formula & symmetry & theory & result \\
\hline
CaPdGe$_2$ & Immm, no. 71 & r2SCAN meta-GGA & V$_{zz}$(Pd) -6.49 ×10²¹ V/m²; quadrupole asymmetry parameter for palladium 0.66; Pd quadrupolar coupling magnitude 104 MHz; highest pure quadrupole resonance frequency of palladium 29.0 MHz \\
Mg3Ni9GeC2 & P-3m1 & r2SCAN meta-GGA & V$_{zz}$(Ge) -16.3 ×10²¹ V/m²; quadrupole asymmetry parameter for germanium 0.00; Ge quadrupolar coupling magnitude 77.3 MHz; highest pure quadrupole resonance frequency of germanium 12.9 MHz; V$_{zz}$(C) -0.27 ×10²¹ V/m²; quadrupole asymmetry parameter for carbon 0.00 \\
TiTaC2 & P4/mmm & r2SCAN meta-GGA & V$_{zz}$(Ti) -0.05 ×10²¹ V/m²; quadrupole asymmetry parameter for titanium 0.00; Ti quadrupolar coupling magnitude 0.283 MHz; highest pure quadrupole resonance frequency of titanium 0.061 MHz; V$_{zz}$(Ta) -3.25 ×10²¹ V/m²; quadrupole asymmetry parameter for tantalum 0.00 \\
SrCu$_2$AlSe$_4$ & I$\bar{4}$2m, no. 121 & r2SCAN meta-GGA & V$_{zz}$(Sr) 0.02 ×10²¹ V/m²; V$_{zz}$(Cu) 1.61 ×10²¹ V/m²; quadrupole asymmetry parameter for copper 0.00; Cu quadrupolar coupling magnitude 8.55 MHz; highest pure quadrupole resonance frequency of copper 4.28 MHz; V$_{zz}$(Al) -0.05 ×10²¹ V/m² \\
Yb$_2$In & Pnma, no. 62 & r2SCAN meta-GGA & V$_{zz}$(In) 5.59 ×10²¹ V/m²; quadrupole asymmetry parameter for indium 0.90; In quadrupolar coupling magnitude 104 MHz; highest pure quadrupole resonance frequency of indium 16.2 MHz \\
alpha-FeSi$_2$ & - & r2SCAN meta-GGA & V$_{zz}$(Fe) -5.41 ×10²¹ V/m²; quadrupole asymmetry parameter for iron 0.00; V$_{zz}$(Si) -2.91 ×10²¹ V/m²; quadrupole asymmetry parameter for silicon 0.00 \\
Bi2GeO5 & C2/c & r2SCAN meta-GGA & V$_{zz}$(Ge) -1.83 ×10²¹ V/m²; quadrupole asymmetry parameter for germanium 0.52; Ge quadrupolar coupling magnitude 8.68 MHz; highest pure quadrupole resonance frequency of germanium 1.41 MHz \\
Cs$_2$HgSn$_3$Br$_8$ & R3m, no. 160 & r2SCAN+rVV10 & V$_{zz}$(Sn) 4.41 ×10²¹ V/m²; quadrupole asymmetry parameter for tin 0.46 \\
SrLa2MgRu & P4/mmm & r2SCAN meta-GGA & V$_{zz}$(La) 6.46 ×10²¹ V/m²; quadrupole asymmetry parameter for lanthanum 0.78; La quadrupolar coupling magnitude 32.2 MHz; highest pure quadrupole resonance frequency of lanthanum 6.45 MHz; V$_{zz}$(Mg) -3.28 ×10²¹ V/m²; quadrupole asymmetry parameter for magnesium 0.00 \\
Y$_2$ScIn$_3$ & P4/mmm, no. 123 & r2SCAN meta-GGA & V$_{zz}$(Y) -0.45 ×10²¹ V/m²; quadrupole asymmetry parameter for yttrium 0.00; V$_{zz}$(Sc) 0.21 ×10²¹ V/m²; quadrupole asymmetry parameter for scandium 0.00; Sc quadrupolar coupling magnitude 1.14 MHz; highest pure quadrupole resonance frequency of scandium 0.243 MHz \\
ScPd6Zn & P4/mmm & r2SCAN meta-GGA & V$_{zz}$(Sc) -0.92 ×10²¹ V/m²; quadrupole asymmetry parameter for scandium 0.00; Sc quadrupolar coupling magnitude 4.87 MHz; highest pure quadrupole resonance frequency of scandium 1.04 MHz; V$_{zz}$(Zn) 0.53 ×10²¹ V/m²; quadrupole asymmetry parameter for zinc 0.00 \\
Nb3VIr4 & P2/m & r2SCAN meta-GGA & V$_{zz}$(V) -2.24 ×10²¹ V/m²; quadrupole asymmetry parameter for vanadium 0.36; V quadrupolar coupling magnitude 2.81 MHz; highest pure quadrupole resonance frequency of vanadium 0.595 MHz \\
Hf$_2$Cu$_2$Ga$_3$ & Cmcm, no. 63 & r2SCAN meta-GGA & V$_{zz}$(Cu) -1.49 ×10²¹ V/m²; quadrupole asymmetry parameter for copper 0.34; Cu quadrupolar coupling magnitude 7.95 MHz; highest pure quadrupole resonance frequency of copper 4.05 MHz \\
La2Au5Si3 & Ibam & r2SCAN meta-GGA & V$_{zz}$(La) -1.87 ×10²¹ V/m²; quadrupole asymmetry parameter for lanthanum 0.86; La quadrupolar coupling magnitude 9.31 MHz; highest pure quadrupole resonance frequency of lanthanum 1.84 MHz \\
Ca$_{10}$AlTi$_8$NbSi$_{10}$O$_{50}$ & P$\bar{1}$, no. 2 & r2SCAN meta-GGA & V$_{zz}$(Al) -2.65 ×10²¹ V/m²; quadrupole asymmetry parameter for aluminum 0.42; Al quadrupolar coupling magnitude 9.40 MHz; highest pure quadrupole resonance frequency of aluminum 2.73 MHz; V$_{zz}$(Nb) -23.8 ×10²¹ V/m²; quadrupole asymmetry parameter for niobium 0.22 \\
C$_{19}$H$_8$AuCl$_{10}$Tl & P$\bar{1}$, no. 2 & r2SCAN+rVV10 & V$_{zz}$(Tl) -27.1 ×10²¹ V/m²; quadrupole asymmetry parameter for thallium 0.05 \\